Simulation summary

1. amorphous Ga-Zn oxide (Ga:Zn = 2:1), O atom (neighbours Ga at 1.90 Å (which has 4 O), Zn at 1.98 Å (4 O), Zn at 2.05 Å (4 O), Zn at 2.10 Å (4 O); 1.75 Å from the defect) at an O vacancy (charge +2; the missing O was bonded to 2 Ga and 2 Zn; nearest metals Ga at 1.8 Å, Zn at 2.3 Å, Zn at 2.6 Å, Ga at 2.6 Å and Zn at 3.0 Å): r²SCAN (remark: such values missed their lab check; a learned potential made the glass; includes a lasting rearrangement of the glass) ¹⁷O quadrupole coupling C_Q (eQV_zz/h) -5.81 MHz, quadrupolar asymmetry parameter η_Q 0.68
2. In-Ga-Zn oxide (amorphous, 1:3:2 metal atomic ratio), O atom (bonded to 1 In, 1 Ga and 1 Zn; 3.08 Å from the defect) at an O vacancy holding one H (charge +1; as H on metal; the missing O was bonded to 1 In and 2 Ga; nearest metals Ga at 1.9 Å, Ga at 1.9 Å, In at 2.7 Å, Zn at 3.4 Å and In at 3.5 Å): HSE06 on r2SCAN geometries (remark: such values missed their lab check; a learned potential made the glass) ¹⁷O quadrupole coupling C_Q (eQV_zz/h) 4.69 MHz
3. In-Ga-Zn oxide (amorphous, 2:1:3 metal atomic ratio), O atom (bonded to 2 Ga and 2 Zn at 1.84 to 2.08 Å), sample 1, generated by quenching, no defect introduced: r2SCAN with semicore states (remark: such values missed their lab check; a learned potential made the glass) ¹⁷O quadrupole coupling C_Q (eQV_zz/h) 1.99 MHz
4. amorphous In-Ga-Zn oxide (In:Ga:Zn = 2:1:1), O atom (bonded to 1 In, 2 Ga and 1 Zn at 1.91 to 2.28 Å), defect-free, quenched sample 2: r²SCAN (remark: such values missed their lab check; a learned potential made the glass; the sign means little, as η is near 1) ¹⁷O quadrupole coupling C_Q (eQV_zz/h) -1.54 MHz, quadrupolar asymmetry parameter η_Q 0.93